Q: What does r²SCAN give for La3Ir2In3 intermetallic (#189)?
A: The resistivity times mean free path along worst axis is 26.6 ×10⁻¹⁶ Ω m².